Simulation summary

MS0 predicts that trigonal CsYSe2 in P-3m1 has a hole mass (harmonic mean over directions) of 0.527 m_e.
PBEsol gives hexagonal CaPtP in P63/mmc a volume of 19.6 Å³ per atom.
PBEsol gives orthorhombic In4N3Sb in Pmm2 a volume of 18.9 Å³ per atom.
PBEsol gives trigonal Mg2ZnO3 in P-3m1 (using the Mg2CdO3 cell parameters) a computed band gap of 2.27 eV.
PBEsol predicts that tetragonal NaAgS in P4/nmm (remark: doubtful: the gap is so narrow that the bands may be inverted) has a hole mass (harmonic mean over directions) of 0.184 m_e.
HSE06 gives cubic ordered FrBa0.5Sr0.5F3 in Fm-3m (biaxially strained by +2% in the (111) plane) a computed band gap of 7.36 eV.
BEEF-vdW predicts that trigonal ordered HfS0.5SeTe0.5 in P3m1 (under uniaxial strain of +1.5% in the [11-20] direction) has a volume of 28.2 Å³ per atom.
HSE06 predicts that monoclinic Ge5Pb3C6 in Cm has a density of states within about 0.4 eV of the Fermi level of 0.164 states/eV per atom.